First-principles data

Formula	Space group	Case	Theory	Remark	Result
Ni₂SSe	I-4m2	-	WC	-	mean density of states in a window of roughly ±0.4 eV centred on E_F 0.767 states/eV per atom; relative energy vs. P-4m2 ordering 21.17 meV atom⁻¹
RuCo₂Ni₂Si₁₀	R3m	12 GPa	r2SCAN meta-GGA	-	relative change in volume ΔV/V_0 -5.536 %
Cs₅AgAs₂	R-3m	-	DFT (PBEsol)	-	D_calc 4.936 g cm⁻³; nearest-neighbor distance averaged over all atoms 3.245 Å; lattice parameter a 6.158 Å; lattice parameter c 28.35 Å; avg. 1NN shell distance (Cs site) 3.911 Å
Nb₂NiPt	Pmm2	2 GPa	r2SCAN+SOC	-	mean density of states in a window of roughly ±0.2 eV centred on E_F 0.961 states/eV per atom; mean Fermi speed 3.305 10⁵ m/s
Hf₄N₃	C2/m	-2% (001) biaxial strain	r2SCAN meta-GGA	-	mean density of states in a window of roughly ±0.2 eV centred on E_F 0.340 states/eV per atom; E(ε) − E(0) 14.46 meV atom⁻¹; average in-plane stress (tensile positive) -9.017 GPa
MoPt₂Al₄	R-3m	fixed CrPt₂Al₄ cell	DFT (PBEsol)	-	theoretical band gap 0.00 eV
NaScW2O8	P-3m1	on the lattice of NaAlW2O8	r2SCAN meta-GGA	-	median photon energy of the optical transitions 8.362 eV
CaZn₃O₄	Cm	P1 site ordering, fraction of unlike pairs = 46%	DFT (PBEsol)	-	ΔE_f -1.82 eV atom⁻¹
Co₃Pd	Pmmn	-	r2SCAN meta-GGA	-	aggregate compressional wave velocity V_P 5.613 km s⁻¹; speed of sound (shear waves, polycrystal) 2.832 km s⁻¹; Debye temperature from elastic constants 414.2 K
BaPb2Te3	P-3m1	+0.5% biaxial strain in the (0001) plane	rMS-RPBEl	-	theoretical min. direct gap 1.373 eV
BaSrCa₂Te₈	P422	-	SevenNet-l3i5 (machine-learned potential)	-	ΔE_f -1.14 eV atom⁻¹
RbKCu₄Cl₄I₂	Pm	+4.5% (100) biaxial strain	DFT (PBEsol)	-	V/N 26.3 Å3/atom
Pd₈Ni₃Pt	P1	+1.6% axial strain in the [100] direction	HSE06 hybrid DFT	-	magnetic moment 0.53 μB per atom
VCu₃	P4/mmm	-	r2SCAN meta-GGA	-	V/N 11.9 Å3/atom
AuCu3-type UIr₃	-	-	r2SCAN+SOC	-	mean density of states in a window of roughly ±0.2 eV centred on E_F 1.194 states/eV per atom
PtVGeSi	P4mm	-	r2SCAN meta-GGA	doubtful	mean Fermi speed 3.340 10⁵ m/s